Simulation summary

When GaTi3 (space group No. 221) is calculated with r²SCAN (remark: doubtful), the mean magnitude of the group velocity on the Fermi surface is 2.099 10⁵ m/s.

We ran PBEsol on AgPd (space group I41/amd) (remark: doubtful) and found that its mean magnitude of the group velocity on the Fermi surface is 4.618 10⁵ m/s.

We ran PBEsol on PtNiCu2 (space group No. 123) and found that its mean magnitude of the group velocity on the Fermi surface is 2.394 10⁵ m/s, its G_H is 69.71 GPa, its aggregate Young's modulus Y (VRH) is 188.6 GPa, its C11 is 268.7 GPa, its C12 is 189.6 GPa and its C13 is 184.7 GPa.

When ordered W0.5Mo0.5 (space group No. 227) is calculated with TPSS (remark: doubtful), the mean magnitude of the group velocity on the Fermi surface is 4.827 10⁵ m/s.

We ran PBEsol on RhIn (space group P63/mmc) (on the lattice of PdIn) (remark: doubtful) and found that its mean magnitude of the group velocity on the Fermi surface is 2.375 10⁵ m/s.

When hafnium monosilicide (space group No. 194) is calculated with LDA (remark: doubtful), the mean magnitude of the group velocity on the Fermi surface is 4.872 10⁵ m/s.

When ZnMoNb2 (space group No. 123) is calculated with PBEsol+SOC (remark: doubtful), the mean magnitude of the group velocity on the Fermi surface is 3.900 10⁵ m/s.

We ran HSE06 on GaPdCaBa (space group No. 160) (remark: doubtful) and found that its mean magnitude of the group velocity on the Fermi surface is 3.230 10⁵ m/s.

We ran TPSS on TaNbZn2 (space group P4/mmm) (remark: doubtful) and found that its mean magnitude of the group velocity on the Fermi surface is 5.691 10⁵ m/s.

We ran r2SCAN+SOC on GaZn2Cd (space group No. 123) (remark: doubtful) and found that its mean magnitude of the group velocity on the Fermi surface is 13.59 10⁵ m/s.

We ran PBEsol on ZnNiPtTi (space group No. 119) (ε_[100] = -0.75%, uniaxial) and found that its mean magnitude of the group velocity on the Fermi surface is 1.547 10⁵ m/s, its strain-induced change in total energy is 0.151 meV/atom and its uniaxial stress (+ tensile, − compressive) is -0.517 GPa.

We ran LDA on GaNb (space group No. 63) (-1.5% equibiaxial strain in (010), other strain components zero) and found that its mean magnitude of the group velocity on the Fermi surface is 4.731 10⁵ m/s, its strain-induced change in total energy is 10.89 meV/atom and its ⟨σ_∥⟩ (tension positive) is -6.999 GPa.

When LuO (space group P63/mmc) (on the lattice of ScO) is calculated with MS-B86bl (remark: doubtful), the mean magnitude of the group velocity on the Fermi surface is 4.253 10⁵ m/s.

When MoNi2Ga (space group P4/mmm) (on the lattice of MoNi2Al) is calculated with r2SCAN+SOC (remark: doubtful), the mean magnitude of the group velocity on the Fermi surface is 3.501 10⁵ m/s.

When Ag3Al (space group Pmm2) is calculated with SCAN (remark: doubtful), the mean magnitude of the group velocity on the Fermi surface is 9.632 10⁵ m/s.

When InPtY2 (space group No. 123) is calculated with BEEF-vdW (remark: doubtful), the mean magnitude of the group velocity on the Fermi surface is 3.700 10⁵ m/s.

We ran PBEsol on hcp cobalt (space group No. 194) (ε_[1-100] = +2%, uniaxial) (remark: doubtful) and found that its mean magnitude of the group velocity on the Fermi surface is 3.441 10⁵ m/s.

When Au3Pt (space group No. 12) (+2.4% equibiaxial strain in (001), other strain components zero) is calculated with r2SCAN+SOC, the mean magnitude of the group velocity on the Fermi surface is 7.034 10⁵ m/s.

When GaCdPt2 (space group No. 123) is calculated with LAK (remark: doubtful), the mean magnitude of the group velocity on the Fermi surface is 8.613 10⁵ m/s.

We ran PBEsol on AgNi2Ta (space group No. 123) (fixed VNi2Ag cell) (remark: doubtful) and found that its mean magnitude of the group velocity on the Fermi surface is 4.206 10⁵ m/s.

We ran TM on rock-salt zinc telluride (remark: doubtful) and found that its mean magnitude of the group velocity on the Fermi surface is 6.604 10⁵ m/s.

When InAuSc2 (space group No. 123) is calculated with r2SCAN+SOC (remark: doubtful), the mean magnitude of the group velocity on the Fermi surface is 3.822 10⁵ m/s.

When Ga2AgZr (space group No. 123) is calculated with PBEsol+SOC (remark: doubtful), the mean magnitude of the group velocity on the Fermi surface is 6.227 10⁵ m/s.

We ran PBEsol on CuAu2Mo (space group No. 123) (remark: doubtful) and found that its mean magnitude of the group velocity on the Fermi surface is 4.417 10⁵ m/s.